Task: estimate the r²SCAN result for GaCr3VSe8 (No. 160).
Answer: 4s-projected local density of states at the Fermi level per eV per gallium atom 0.024, 4p-projected local density of states at the Fermi level per eV per gallium atom 0.035, 3d-projected local density of states at the Fermi level per eV per chromium atom 0.18, 3d-projected local density of states at the Fermi level per eV per vanadium atom 2.04 and 4p-projected local density of states at the Fermi level per eV per selenium atom 0.17